Relaxed structures from a DFT study of ZrCp(NMe2)3 adsorbed on hydroxylated monoclinic HfO2(001), with 7.6 bridging OH per nm²

They can include metastable forms and reference structures, such as a clean host or a free molecule. Learned potentials proposed many of the starting structures, and made any amorphous part.

A slab (C11H39Hf32N3O72Zr), relaxed in r2SCAN+rVV10 with the first 36 atoms held:
158
Lattice="10.179 0 0 0 10.3684 0 0 0 35" pbc="T T F"
H 3.292 1.962 5
H 8.381 1.962 5.001
H 3.289 7.146 5
H 8.379 7.145 5
O 3.831 1.323 5.473
O 8.92 1.323 5.473
O 3.829 6.508 5.472
O 8.919 6.507 5.472
H 0.565 0.193 5.641
H 5.654 0.192 5.641
H 0.564 5.377 5.64
H 5.653 5.374 5.643
O 4.339 3.885 5.775
O 9.429 3.885 5.775
O 4.34 9.069 5.774
O 9.429 9.069 5.774
O 1.188 0.791 6.1
O 6.277 0.791 6.099
O 1.187 5.975 6.099
O 6.276 5.973 6.1
Hf 2.993 4.966 6.691
Hf 8.083 4.966 6.691
Hf 2.994 10.15 6.691
Hf 8.083 10.15 6.691
Hf 5.069 2.405 6.925
Hf 10.159 2.406 6.925
Hf 5.069 7.59 6.924
Hf 10.158 7.59 6.924
O 1.733 3.438 7.218
O 6.823 3.437 7.218
O 1.733 8.621 7.218
O 6.823 8.621 7.218
O 3.591 1.225 8.029
O 8.681 1.225 8.029
O 3.591 6.409 8.028
O 8.681 6.409 8.028
O 4.036 3.888 8.301
O 9.126 3.888 8.305
O 4.038 9.072 8.31
O 9.121 9.072 8.318
O 0.807 1.649 8.846
O 5.904 1.649 8.842
O 0.81 6.837 8.839
O 5.898 6.84 8.839
Hf 2.466 2.77 9.194
Hf 7.558 2.772 9.2
Hf 2.463 7.957 9.2
Hf 7.548 7.961 9.209
Hf 4.694 5.401 9.646
Hf 4.716 0.209 9.659
Hf 9.789 0.212 9.662
Hf 9.786 5.403 9.651
O 1.301 4.274 9.919
O 6.395 4.277 9.917
O 1.307 9.453 9.935
O 6.408 9.454 9.956
O 3.137 1.321 10.593
O 8.214 1.324 10.623
O 3.124 6.512 10.593
O 8.209 6.515 10.603
O 3.616 3.834 10.844
O 8.711 3.829 10.853
O 3.632 9.019 10.873
O 8.719 9.023 10.902
O 0.354 0.874 11.546
O 5.454 0.877 11.549
O 0.336 6.069 11.544
O 5.436 6.073 11.533
Hf 2.047 4.95 11.793
Hf 7.152 4.965 11.784
Hf 2.059 10.12 11.817
Hf 7.17 10.133 11.863
Hf 4.269 2.384 12.236
Hf 9.369 2.38 12.268
Hf 4.297 7.591 12.27
Hf 9.372 7.588 12.302
O 0.864 3.474 12.57
O 5.954 3.491 12.557
O 0.896 8.634 12.587
O 6.006 8.639 12.593
O 2.698 1.283 13.15
O 7.784 1.292 13.248
O 2.71 6.467 13.157
O 7.787 6.455 13.192
O 3.166 3.957 13.384
O 8.26 3.958 13.382
O 3.186 9.146 13.437
O 8.301 9.162 13.51
O 4.955 1.788 14.221
O 10.051 1.791 14.261
O 10.062 6.933 14.29
O 4.987 6.967 14.271
Hf 6.733 2.79 14.427
Hf 1.682 2.742 14.486
Hf 1.676 7.926 14.516
Hf 6.787 7.939 14.528
Hf 3.734 5.397 14.746
Hf 3.733 0.23 14.812
Hf 8.816 5.334 14.787
Hf 8.866 0.28 14.978
O 0.507 4.453 15.239
O 5.597 4.489 15.2
O 0.497 9.556 15.223
O 5.585 9.572 15.205
H 6.233 5.17 15.532
H 1.145 5.115 15.598
H 6.182 10.265 15.579
O 2.276 1.229 15.652
O 2.375 6.448 15.711
H 1.102 10.209 15.65
O 7.201 1.244 15.781
O 7.46 6.415 15.754
O 8.009 3.679 15.92
O 2.944 3.792 15.883
O 2.914 9.003 15.987
O 7.968 8.997 16.054
H 3.465 8.344 16.416
H 8.55 8.318 16.408
H 5.354 2.797 16.557
H 0.101 2.933 16.699
H 3.285 3.337 16.665
N 9.483 1.011 17.147
H 5.179 0.116 17.234
C 0.169 2.154 17.459
C 5.226 2.361 17.543
Zr 7.728 2.36 17.546
H 9.745 5.04 17.481
H 1.222 1.87 17.564
H 7.387 5.077 17.587
C 4.786 0.994 17.725
H 0.651 9.88 17.805
H 9.112 9.517 18.082
C 9.859 10.308 18.08
H 10.068 2.596 18.441
N 7.87 4.692 18.402
C 9.197 5.33 18.379
H 9.116 6.423 18.416
C 4.483 3.141 18.498
H 4.48 4.222 18.555
H 6.984 0.133 18.796
C 3.907 0.959 18.792
H 9.94 0.333 19.1
H 3.459 0.066 19.209
H 9.778 4.996 19.239
C 3.71 2.284 19.265
H 6.85 6.184 19.521
N 7.88 1.892 19.552
C 7.131 5.129 19.603
H 6.243 4.516 19.735
C 7.272 0.591 19.753
H 3.07 2.57 20.089
H 7.966 10.258 20.242
H 6.353 0.654 20.349
H 7.763 5.013 20.481
H 9.029 3.301 20.59
C 8.451 2.394 20.772
H 9.136 1.658 21.223
H 7.686 2.623 21.53

A slab (C11H39Hf32N3O72Zr), relaxed in r2SCAN+rVV10 with the first 36 atoms held:
158
Lattice="10.179 0 0 0 10.3684 0 0 0 35" pbc="T T F"
H 3.292 1.962 5
H 8.381 1.962 5.001
H 3.289 7.146 5
H 8.379 7.145 5
O 3.831 1.323 5.473
O 8.92 1.323 5.473
O 3.829 6.508 5.472
O 8.919 6.507 5.472
H 0.565 0.193 5.641
H 5.654 0.192 5.641
H 0.564 5.377 5.64
H 5.653 5.374 5.643
O 4.339 3.885 5.775
O 9.429 3.885 5.775
O 4.34 9.069 5.774
O 9.429 9.069 5.774
O 1.188 0.791 6.1
O 6.277 0.791 6.099
O 1.187 5.975 6.099
O 6.276 5.973 6.1
Hf 2.993 4.966 6.691
Hf 8.083 4.966 6.691
Hf 2.994 10.15 6.691
Hf 8.083 10.15 6.691
Hf 5.069 2.405 6.925
Hf 10.159 2.406 6.925
Hf 5.069 7.59 6.924
Hf 10.158 7.59 6.924
O 1.733 3.438 7.218
O 6.823 3.437 7.218
O 1.733 8.621 7.218
O 6.823 8.621 7.218
O 3.591 1.225 8.029
O 8.681 1.225 8.029
O 3.591 6.409 8.028
O 8.681 6.409 8.028
O 4.042 3.891 8.306
O 9.123 3.889 8.319
O 4.035 9.07 8.304
O 9.124 9.071 8.306
O 0.81 1.655 8.842
O 5.897 1.656 8.846
O 0.802 6.841 8.848
O 5.899 6.841 8.846
Hf 2.465 2.777 9.196
Hf 7.546 2.783 9.21
Hf 2.465 7.951 9.195
Hf 7.559 7.953 9.202
Hf 4.697 0.21 9.646
Hf 9.787 0.217 9.648
Hf 4.715 5.396 9.657
Hf 9.789 5.4 9.665
O 1.317 4.29 9.914
O 6.421 4.299 9.937
O 6.393 9.445 9.93
O 1.305 9.454 9.923
O 3.129 1.327 10.589
O 8.215 1.333 10.595
O 3.14 6.508 10.594
O 8.208 6.511 10.631
O 3.64 3.833 10.851
O 8.72 3.854 10.9
O 3.618 9.014 10.861
O 8.71 9.013 10.864
O 0.339 0.871 11.534
O 5.432 0.854 11.528
O 0.348 6.058 11.559
O 5.442 6.055 11.577
Hf 2.069 4.943 11.807
Hf 2.046 10.124 11.799
Hf 7.151 10.135 11.796
Hf 7.161 4.951 11.868
Hf 4.302 2.394 12.236
Hf 9.387 2.409 12.265
Hf 4.265 7.577 12.263
Hf 9.356 7.566 12.28
O 0.931 3.419 12.515
O 6.059 3.371 12.493
O 0.853 8.664 12.589
O 5.949 8.686 12.618
O 2.738 1.268 13.145
O 7.803 1.268 13.163
O 2.702 6.465 13.155
O 7.766 6.473 13.259
O 3.209 3.953 13.402
O 3.154 9.136 13.415
O 8.26 9.133 13.417
O 8.317 3.959 13.535
O 5.015 1.741 14.246
O 10.101 1.755 14.222
O 4.929 7.032 14.289
O 10.024 6.993 14.28
Hf 1.721 2.707 14.458
Hf 6.775 2.744 14.472
Hf 1.645 7.959 14.525
Hf 6.727 7.96 14.485
Hf 8.863 0.22 14.747
Hf 3.74 0.197 14.777
Hf 3.708 5.417 14.805
O 5.632 4.478 14.896
Hf 8.907 5.445 14.962
O 0.52 4.363 15.074
H 6.21 5.184 15.268
O 0.501 9.633 15.288
O 5.567 9.61 15.354
H 1.112 5 15.54
O 2.243 6.435 15.645
O 2.33 1.204 15.68
O 7.555 1.325 15.727
H 1.142 10.297 15.652
H 6.206 10.283 15.669
O 7.241 6.4 15.815
O 2.949 3.756 15.852
O 8.016 8.982 15.876
O 2.941 8.98 15.969
O 7.814 3.888 16.162
H 3.478 8.309 16.401
H 8.271 3.125 16.539
H 5.128 6.463 16.595
H 3.046 3.597 16.797
H 7.761 9.034 16.801
H 9.494 7.919 17
H 5.417 3.756 17.128
N 9.504 5.802 17.184
H 0.913 7.2 17.263
C 4.706 5.884 17.41
C 10.033 7.14 17.528
H 10.176 3.815 17.56
H 1.271 5.044 17.56
C 4.963 4.508 17.755
C 0.23 4.842 17.837
H 5.962 8.448 17.773
Zr 7.333 5.609 17.876
H 8.724 2.491 18.256
C 3.895 6.431 18.436
H 3.559 7.457 18.498
H 9.966 7.327 18.606
C 6.503 8.529 18.719
H 7.151 9.424 18.678
C 4.257 4.244 18.94
H 0.166 4.922 18.93
N 7.258 7.332 19.009
C 8.25 2.749 19.203
N 7.735 4.096 19.215
H 7.444 2.019 19.372
H 4.22 3.285 19.44
C 3.615 5.426 19.358
H 5.749 8.729 19.496
H 9.001 2.596 19.992
H 3.01 5.536 20.247
H 8.64 8.364 20.229
C 7.979 7.484 20.256
C 7.085 4.352 20.492
H 6.566 5.314 20.497
H 8.604 6.612 20.46
H 6.32 3.591 20.7
H 7.292 7.617 21.106
H 7.81 4.347 21.319

A slab (C11H39Hf32N3O72Zr), relaxed in r2SCAN+rVV10 with the first 36 atoms held:
158
Lattice="10.179 0 0 0 10.3684 0 0 0 35" pbc="T T F"
H 3.292 1.962 5
H 8.381 1.962 5.001
H 3.289 7.146 5
H 8.379 7.145 5
O 3.831 1.323 5.473
O 8.92 1.323 5.473
O 3.829 6.508 5.472
O 8.919 6.507 5.472
H 0.565 0.193 5.641
H 5.654 0.192 5.641
H 0.564 5.377 5.64
H 5.653 5.374 5.643
O 4.339 3.885 5.775
O 9.429 3.885 5.775
O 4.34 9.069 5.774
O 9.429 9.069 5.774
O 1.188 0.791 6.1
O 6.277 0.791 6.099
O 1.187 5.975 6.099
O 6.276 5.973 6.1
Hf 2.993 4.966 6.691
Hf 8.083 4.966 6.691
Hf 2.994 10.15 6.691
Hf 8.083 10.15 6.691
Hf 5.069 2.405 6.925
Hf 10.159 2.406 6.925
Hf 5.069 7.59 6.924
Hf 10.158 7.59 6.924
O 1.733 3.438 7.218
O 6.823 3.437 7.218
O 1.733 8.621 7.218
O 6.823 8.621 7.218
O 3.591 1.225 8.029
O 8.681 1.225 8.029
O 3.591 6.409 8.028
O 8.681 6.409 8.028
O 4.042 3.89 8.306
O 9.123 3.889 8.32
O 4.035 9.07 8.304
O 9.124 9.071 8.306
O 0.81 1.655 8.842
O 5.898 1.656 8.845
O 0.802 6.841 8.848
O 5.9 6.84 8.845
Hf 2.465 2.777 9.196
Hf 7.546 2.783 9.21
Hf 2.465 7.951 9.196
Hf 7.559 7.952 9.202
Hf 4.697 0.21 9.647
Hf 9.787 0.217 9.648
Hf 4.715 5.396 9.657
Hf 9.789 5.4 9.665
O 1.318 4.29 9.914
O 6.42 4.298 9.938
O 6.393 9.444 9.931
O 1.306 9.454 9.923
O 3.128 1.327 10.589
O 8.215 1.333 10.595
O 3.14 6.508 10.594
O 8.208 6.511 10.631
O 3.64 3.832 10.852
O 8.719 3.854 10.9
O 3.618 9.014 10.861
O 8.71 9.013 10.864
O 0.339 0.87 11.535
O 5.433 0.856 11.527
O 0.349 6.057 11.559
O 5.443 6.056 11.576
Hf 2.07 4.943 11.807
Hf 2.046 10.124 11.8
Hf 7.151 10.134 11.796
Hf 7.161 4.951 11.868
Hf 4.301 2.393 12.237
Hf 9.387 2.409 12.265
Hf 4.266 7.577 12.264
Hf 9.356 7.566 12.28
O 0.931 3.418 12.515
O 6.056 3.374 12.497
O 0.853 8.663 12.588
O 5.948 8.688 12.621
O 2.737 1.267 13.145
O 7.803 1.268 13.162
O 2.703 6.465 13.155
O 7.765 6.473 13.26
O 3.21 3.953 13.403
O 3.153 9.135 13.415
O 8.261 9.131 13.417
O 8.316 3.959 13.535
O 5.015 1.738 14.246
O 10.101 1.756 14.223
O 4.931 7.029 14.288
O 10.023 6.992 14.279
Hf 1.722 2.706 14.459
Hf 6.773 2.744 14.473
Hf 1.644 7.958 14.524
Hf 6.728 7.958 14.488
Hf 8.862 0.219 14.745
Hf 3.739 0.194 14.778
Hf 3.708 5.417 14.806
O 5.629 4.474 14.908
Hf 8.909 5.444 14.962
O 0.521 4.361 15.077
H 6.21 5.183 15.273
O 0.499 9.631 15.285
O 5.564 9.607 15.359
H 1.112 4.999 15.541
O 2.24 6.432 15.645
O 2.329 1.203 15.68
O 7.553 1.323 15.725
H 1.139 10.294 15.652
H 6.204 10.283 15.667
O 7.245 6.397 15.82
O 2.951 3.755 15.852
O 8.013 8.986 15.878
O 2.938 8.977 15.969
O 7.816 3.882 16.159
H 3.469 8.309 16.41
H 8.274 3.118 16.534
H 5.136 6.473 16.589
H 3.033 3.609 16.802
H 7.744 9.062 16.798
H 9.464 7.914 17.009
H 5.377 3.768 17.147
N 9.505 5.798 17.186
H 0.896 7.218 17.252
C 4.707 5.911 17.411
C 10.02 7.141 17.529
H 0.018 3.818 17.564
H 1.28 5.06 17.565
C 4.94 4.535 17.77
C 0.241 4.847 17.841
H 6.033 8.417 17.828
Zr 7.336 5.574 17.876
H 8.759 2.455 18.196
C 3.91 6.483 18.434
H 3.595 7.517 18.489
H 9.962 7.323 18.608
H 7.266 9.351 18.725
C 6.582 8.482 18.772
H 0.175 4.928 18.933
C 4.237 4.296 18.962
C 8.275 2.69 19.144
N 7.288 7.258 19.064
N 7.742 4.029 19.18
H 7.481 1.944 19.296
C 3.618 5.495 19.37
H 4.184 3.345 19.474
H 5.838 8.716 19.549
H 9.027 2.535 19.933
H 3.02 5.626 20.261
C 8.007 7.378 20.316
H 8.681 8.248 20.306
C 7.098 4.251 20.468
H 6.573 5.209 20.5
H 8.618 6.493 20.506
H 6.341 3.479 20.663
H 7.32 7.507 21.166
H 7.829 4.23 21.289
